## ScInSi2O7 in C2, (010)-plane biaxial strain: -2%
SevenNet-l3i5 (machine-learned potential) results
mean atomic volume: 12 A^3/atom

## Al2PBi in R-3m
SevenNet-l3i5 (machine-learned potential) results
single-crystal elastic constant C44: 24.07 GPa
isotropic Poisson ratio (VRH): 0.336
speed of sound (longitudinal, polycrystalline): 4.183 km/s
isotropic aggregate V_S: 2.081 km/s
Θ_D (elastic): 250.4 K

## Li2Co5Si4O14 in P-1
PBE+U results
mean atomic volume: 11 A^3/atom

## La3Ga2Al2Cl (lanthanum gallium aluminum chloride) in Cm
PBEsol results
density of states N(E) averaged over approximately E_F ± 0.4 eV: 0.436 states/eV per atom